DFT results

When conduction-band electrons in ZnBeGe2N4 (space group I-4) is calculated with HSE06 + SOC, the maximum PF/τ at 300 K is 2.1 ×10¹⁰ W/(m K² s), the maximum PF/τ at 600 K is 5.9 ×10¹⁰ W/(m K² s) and the maximum PF/τ at 900 K is 11 ×10¹⁰ W/(m K² s).
We ran DFT (r2SCAN) on β-OsP4 (space group P-1) and found that its highest polar LO phonon frequency is 527 cm^-1.
We ran DFT (r2SCAN) on CuCr5Se8 (space group F-43m) (at 300 K) (remark: metallic, and in good metals electrons carry most of the heat; the lattice part leaves out scattering by electrons, so may be too high) and found that its phononic part of the thermal conductivity is 4.9 W m-1 K-1, its lattice thermal conductivity κ_pure of isotopically pure material is 5.0 W m-1 K-1, its phonon thermal conductivity κph in grains of size 100 nm is 3.0 W m-1 K-1, its phonon thermal diffusivity is 2.6 mm²/s, its volumetric heat capacity at constant volume is 1.89 MJ/(m³ K) and its Cv-weighted anharmonic phonon linewidth as % of frequency is 1.0.
We ran r²SCAN + SOC on wurtz-stannite AgCd2GaS4 and found that its intrinsic thermopower at 900 K with a scattering rate proportional to the density of states is -862 uV/K.
When TbCl2F (space group C2/c) is calculated with DFT (r2SCAN), the highest phonon frequency ω_max is 525 cm^-1, the highest zone-centre LO frequency is 525 cm^-1, the average phonon frequency is 187 cm^-1, the Debye temperature ΘD based on the mean phonon frequency ⟨ω⟩ is 358 K, the largest phonon band gap is 148 cm^-1 and the zero-point vibrational energy is 34.7 meV atom⁻¹.
We ran DFT (r2SCAN) on La3Y13O24 (space group C2) and found that its rms atomic displacement of lanthanum per Cartesian direction at 0 K is 0.032 Å, its rms atomic displacement of yttrium per Cartesian direction at 0 K is 0.034 Å and its rms atomic displacement of oxygen per Cartesian direction at 0 K is 0.056 Å.
We ran r²SCAN + SOC on conduction-band electrons in stibiocolumbite (NbSbO4) and found that its Seebeck coefficient (1e+18 cm⁻³ doping, 300 K) is -732 uV/K, its Seebeck coefficient (1e+19 cm⁻³ doping, 300 K) is -534 uV/K, its Seebeck coefficient (1e+20 cm⁻³ doping, 300 K) is -338 uV/K and its Seebeck coefficient (1e+21 cm⁻³ doping, 300 K) is -151 uV/K.
We ran DFT (r2SCAN) on omega-zirconium (at 300 K) and found that its median phonon group velocity (heat-carrying modes, κ_max direction) is 2.3 km/s and its median phonon scattering time for heat-carrying modes in the direction of best heat conduction is 12 ps.
We ran DFT (r2SCAN) on cobalt thiogallate (space group I-42m) and found that its specific heat at constant volume at 298 K is 0.474 J/g·K.
When calcium chromite (space group Pnma) (at 300 K) is calculated with r²SCAN+U, the median phonon group velocity (heat-carrying modes, κ_max direction) is 3.2 km/s and the median phonon scattering time for heat-carrying modes in the direction of best heat conduction is 6.5 ps.
We ran DFT (r2SCAN) on CaPdPb (space group P-62m) and found that its energy below which phonons contribute half of the electrical resistivity at 77 K is 7.4 meV.
When Zn3CrN4 (space group Pmn21) is calculated with DFT (r2SCAN), the elastic stiffness constant C44 is 60.8 GPa, the elastic stiffness constant C55 is 63.3 GPa and the elastic stiffness constant C66 is 63.2 GPa.